The (10-12) surface plane of HgAs2O6 in P-31m, No. 162 was studied in r2SCAN+rVV10, where its surface energy equals 0.85 J/m2.

lanthanum yttrium nickel iodide (LaYNiI) in Pnma, No. 62 was studied in r2SCAN+rVV10, where its formation energy equals -0.77 eV/atom.

Within DFT-r2SCAN, yttrium palladium hydride (Y2Pd6H) in Fm-3m, No. 225 is found to have a net magnetic moment of 0.00 μB/atom.

cadmium selenate in Pmn21, No. 31 was studied in DFT-r2SCAN, where its formation energy equals -0.98 eV/atom. Experiment gives CdSeO4 (phase not stated) a formation enthalpy of -151.3 kcal/mol (298 K).

Within the study of a defect (r2SCAN, against HSE06's band edges, with one trapped carrier's self-interaction removed), a lead dopant on a bismuth site (Pb_{Bi}) in YBi2O4I in P4/mmm, No. 123 is found to have a defect's formation energy in mid-gap, under the growth that favours it of 0.31 eV.

Within VASP (PBE), ZB-SiC of thickness 6 µm with 1 × 10¹⁶ dopants per cm³ (remark: an upper limit) is found to have a log10 of the tunnelling current at breakdown of -20 A/cm².

Within DFT-r2SCAN, strontium cadmium arsenide (Sr2CdAs2) in Cmc21, No. 36 is found to have a density of 5.01 g/cm³, an energy above competing phases of -77 meV/atom and a cohesive energy of 3.23 eV/atom.

magnesium gallium sulfide in I-4, No. 82 was studied in DFT-r2SCAN, where its net magnetic moment equals 0.00 μB/atom.

Within HSE (33% exact exchange) defect energies with mass action, CuGaSe2 with 10^18.6 sodium dopant atoms per cubic centimetre, synthesized at 915 °C with the anion share set to 1 and the copper share to 1 is found to have a log10 of the compensating charge per cm³ of 17.64 and a supersaturation of 0.121 eV.

tungsten rhenium boride (W4Re2B3) in I4/mcm, No. 140 was studied in DFT-r2SCAN, where its volume equals 12.0 Å³/atom.

Within DFT-r2SCAN, BaTi2Rh2 intermetallic in I4/mmm, No. 139 is found to have a volume of 22.1 Å³/atom.

Within RPBE, the (100) surface of antiperovskite La3AlN in Pm-3m is found to have a barrier to splitting gaseous H2 in RPBE of 0.15 eV, a transition-state energy for splitting H2 in RPBE of 0.15 eV and an energy of H2's fragments side by side in RPBE of -0.81 eV.